Computed values

| formula | case | theory | remark | EB(Zn 2p) − ⟨EB(Zn 2p, defect-free film)⟩ [eV] |
|---|---|---|---|---|
| amorphous multicomponent oxide with In, Ga and Zn cations in a mole ratio of 1:3:6 | Zn atom (neighbours O at 1.93, 2.01 and 2.09 Å; H at 1.63 Å; nearest metal In at 3.14 Å; 1.63 Å from the defect) at an O vacancy holding one H (charge -1; as H on metal; the missing O was bonded to 4 Zn; nearest metals Zn at 1.6 Å, Zn at 1.8 Å, Zn at 1.8 Å, Zn at 2.3 Å and Zn at 3.1 Å) | LAK ΔSCF on r2SCAN geometries | not checked against measurements; a learned potential made the glass; metals trap two of the electrons, and in HSE06 such forms are almost never as stable as charge +1; without the cell's charged background, about 0.2 eV higher per unit of positive charge | -0.06 |
| amorphous oxide of Ga and Zn in the atomic ratio 1:1 | Zn atom (neighbours O at 1.93, 1.95, 1.95 and 2.06 Å; nearest metal Ga at 2.88 Å; 2.94 Å from the defect) at interstitial H (charge +1; as a hydroxyl; nearest metals Ga at 2.4 Å, Zn at 2.6 Å, Zn at 2.9 Å, Ga at 3.2 Å and Zn at 3.2 Å) | LAK ΔSCF on r2SCAN geometries | not checked against measurements; a learned potential made the glass; includes a lasting rearrangement of the glass; without the cell's charged background, about 0.2 eV higher per unit of positive charge | 0.18 |